First-principles data

[PBE] Br₄In₂Mg [Fd3̄m, No. 227]: calculated least direct gap = 2.44 eV